DFT results

Compound & Symmetry & Case & Method & Remark & Result \\
\hline
Co (cobalt metal) & P6$_3$/mmc & free-standing 1.84 nm thick (11-20) film, 15 atomic layers thick, [1$\bar{1}$00] transport direction, T = 300 K & r²SCAN on rescaled PBEsol geometries & not checked against measurements; a lower magnetic state may have been missed & conductance per unit width in the ballistic limit (Fermi energy shifted by -0.2 eV) 19.9 G₀/nm; conductance per unit width in the ballistic limit (Fermi energy shifted by -0.1 eV) 20.5 G₀/nm; conductance per unit width in the ballistic limit (Fermi energy shifted by +0.1 eV) 20.2 G₀/nm; conductance per unit width in the ballistic limit (Fermi energy shifted by +0.2 eV) 21.3 G₀/nm \\
Nb3Al & Pm-3n & free-standing 0.98 nm thick (100) film, 7 atomic layers, both faces Al/Nb-terminated, 300 K, current along the less conductive in-plane <100> axis & PBEsol on rescaled r²SCAN geometries & not checked against measurements; functionals differ widely on its moments & ballistic conductance normalised to width 6.34 G₀/nm; area-specific ballistic conductance G$_{bal}$/A 0.508 ×10¹⁵ S/m²; Sharvin conductance per unit area relative to the bulk value 0.525; electrical conductivity normalized to the bulk value for the same constant relaxation time 0.353 \\
Cu (copper) & Fm$\bar{3}$m & free-standing 1.14 nm thick (110) film, thickness: 9 atomic layers, top-side adsorbate: ordered Cl at 5.5 atoms/nm², temperature: 300 K, transport direction: [1$\bar{1}$0] & PBEsol on rescaled r²SCAN geometries & not checked against measurements & conductance per unit width in the ballistic limit (Fermi energy shifted by -0.2 eV) 11.5 G₀/nm; conductance per unit width in the ballistic limit (Fermi energy shifted by -0.1 eV) 12.6 G₀/nm; conductance per unit width in the ballistic limit (Fermi energy shifted by +0.1 eV) 12.7 G₀/nm; conductance per unit width in the ballistic limit (Fermi energy shifted by +0.2 eV) 11.6 G₀/nm \\
Pd$_2$Al$_3$ & P$\bar{3}$m1 & free-standing 1.17 nm thick (10-10) film, 10 atomic layers thick, Al-terminated top and bottom, current in the [0001] direction at 300 K & r2SCAN & not checked against measurements & ballistic conductance normalised to width 4.98 G₀/nm; area-specific ballistic conductance G$_{bal}$/A 0.330 ×10¹⁵ S/m²; Sharvin conductance per unit area relative to the bulk value 0.759; electrical conductivity normalized to the bulk value for the same constant relaxation time 0.610 \\